DFT results

1. NdAu2Al2 (space group P4/nmm): r²SCAN (remark: metallic, and in good metals electrons carry most of the heat) electronic contribution to the thermal conductivity at room temperature (Wiedemann–Franz law) 35 W/(m·K), bulk modulus divided by modulus of rigidity 2.51, longitudinal wave speed c_L 4.13 km/s, v_t 2.11 km/s, mean sound speed 2.36 km/s, Debye characteristic temperature 258 K, κ_L,min 0.63 W/(m·K)
2. NbHSeS (space group R3m): r²SCAN+rVV10 shifted to the HSE06 gap n(E ⊥ c) at 589 nm 3.77, refractive index along the c axis at 589 nm 3.26
3. La-Ru-Ir compound La5Ru2Ir (space group I4/mcm): r²SCAN d_NN(La–Ru) 2.86 Å, d_NN(La–Ir) 3.24 Å
4. MgAgAs (magnesium silver arsenide) (space group Pnma): r²SCAN number of 4d electrons per silver atom in filled states 9.9, centre of gravity of the occupied Ag 4d states with respect to the Fermi energy -5.43 eV, number of 4s electrons per arsenic atom in filled states 1.8, centre of gravity of the occupied As 4s states with respect to the Fermi energy -11.48 eV, number of 4p electrons per arsenic atom in filled states 4.7, centre of gravity of the occupied As 4p states with respect to the Fermi energy -3.39 eV
5. C6H8MnO4 (space group C2/c): r²SCAN+rVV10 number of 3d electrons per manganese atom in filled states 5.2, occupied Mn 3d band center relative to the valence band maximum -1.72 eV, number of 1s electrons per hydrogen atom in filled states 0.7, occupied H 1s band center relative to the valence band maximum -5.27 eV, number of 2p electrons per carbon atom in filled states 2.6, occupied C 2p band center relative to the valence band maximum -5.64 eV
6. C10H8N12O2Zn2 (space group C2/c): r²SCAN+rVV10 DOS effective mass m_d* of the conduction band 5.9 m_0, N_C (300 K) 3.6e+20 cm^-3, ΔE to next CB 0.00 eV, valence-band hole effective mass 4.0 m_0, density of states effective mass of holes 5.1 m_0, N_V (300 K) 2.9e+20 cm^-3
7. C6H5IO (space group P212121): r²SCAN+rVV10 I quadrupolar coupling magnitude 1781 MHz, highest nuclear quadrupole resonance frequency of iodine 534 MHz
8. SrCoRhO6 (space group P1): r²SCAN+U DOS effective mass m_d* of the conduction band 20 m_0, N_C (300 K) 2.2e+21 cm^-3, ΔE to next CB (same spin) 0.11 eV, valence-band hole effective mass 6.0 m_0, density of states effective mass of holes 6.7 m_0, N_V (300 K) 4.3e+20 cm^-3
9. C18H20N2 (space group P21/c): r²SCAN+rVV10 shifted to the HSE06 gap E_onset (direct absorption, α = 1/μm) 4.34 eV, calculated onset energy in excess of the band gap E_g 0.03 eV, E_onset (direct absorption, α = 10/μm) 4.51 eV, direct-transition absorption coefficient α(589 nm) 0.00 per μm, ideal solar cell efficiency for a 0.5 μm thick absorber with direct absorption only 0.0 %
10. Pb3PoO4Br2 (space group Amm2): r²SCAN hole effective mass along [010] 0.87 m_0, a-axis hole effective mass 0.98 m_0, hole effective mass along the c axis 16 m_0
11. BaCu5AgP2 (barium copper silver phosphide) (space group P4/mmm): r²SCAN ⟨V_Bader⟩(Ba) 26.1 Å³, ⟨V_Bader⟩(Cu) 12.7 Å³, ⟨V_Bader⟩(Ag) 17.0 Å³, ⟨V_Bader⟩(P) 22.1 Å³
12. Cr6GaSi (chromium gallium silicide) (space group Pm-3): r²SCAN elastic stiffness constant C11 261 GPa, elastic stiffness constant C12 10.2 GPa, elastic stiffness constant C44 115 GPa